Formula & Space group & Case & Functional & Remark & Surface energy [J/m2] \\
\hline
Zr2Si3 & Pmma & (110) surface & DFT-r2SCAN & - & 1.68 \\
Bi2TiO5 (bismuth titanium oxide) & P1 & (120) slab & DFT-r2SCAN & perhaps lowered by a distortion & 0.96 \\
ReB3 (rhenium triboride) & P-6m2 & (21-30) slab & DFT-PBEsol & - & 3.66 \\
LiCuI2 (lithium copper iodide) & I-42d & (114) slab & r²SCAN+rVV10 & - & 0.30 \\
TiSi2 (titanium disilicide) & Cmmm & (061) slab & DFT-r2SCAN & - & 1.39 \\
MgAg2GeSe4 & I-4 & (103) slab & DFT-r2SCAN & - & 0.46 \\
SrZr2CN2 & P-3m1 & (01-13) surface & DFT-r2SCAN & - & 1.24 \\
MoO3 & P4/nmm & (001) surface & DFT-r2SCAN & - & 0.20 \\
BiICl4 & C2/c & (130) slab & r²SCAN+D4 & - & 0.13 \\
Na3VO4 & I-42m & (112) surface & DFT-r2SCAN & - & 0.63 \\
CaScHf2N4 (calcium scandium hafnium nitride) & R-3m & (0001) slab & DFT-r2SCAN & - & 1.79 \\
Ho2Rh12As7 (holmium rhodium arsenide) & P-3 & (21-31) slab & DFT-r2SCAN & - & 1.39 \\